[r2SCAN+rVV10] Mo(110) with a (2×1) overlayer of 0.5 ML O in threefold hollow sites, MoCl5 adsorbed on a full inhibitor layer of (dimethylamino)trimethylsilane (bound by SiMe3(NMe2) → SiC3H9* + C2H6N*; 1.1 per nm²), less one molecule per cell,, lateral cell area: 1.82 nm²: minimum Mo(molecule)–O(surface) distance = 2.21 Å, minimum Cl(molecule)–Mo(surface) distance = 2.49 Å, height of the precursor Mo atom above the topmost heavy atom of the undisturbed layer = -0.6 Å, Bader charge of the adsorbate = -0.95 e
[r2SCAN+rVV10] hydroxylated rutile SnO2(110), with 4.7 terminal OH and 4.7 bridging OH per nm², MoOCl4 adsorbed, 1.29 nm² cell (remark: a lower, reacted state exists; includes a surface proton's move; sensitive to the slab's thickness): minimum Mo(molecule)–O(surface) distance = 1.81 Å, minimum Cl(molecule)–H(surface) distance = 2.02 Å, minimum O(molecule)–H(surface) distance = 1.70 Å, maximum Mo-Cl bond elongation upon adsorption = 13 %, Bader charge of the adsorbate = -0.46 e